polar Pca2₁ Hf₀.₅Zr₀.₅O₂ with cation-site fractions of 3.12% Al and 3.12% P, fully relaxed, single Hf₁₅Zr₁₅AlPO₆₄ SQS by r2SCAN+rVV10 => average effective coordination number of P 4.0, mean bond distance of P to its bonded neighbours 1.554 Å, average effective coordination number of O 3.1, mean bond distance of O to its bonded neighbours 2.083 Å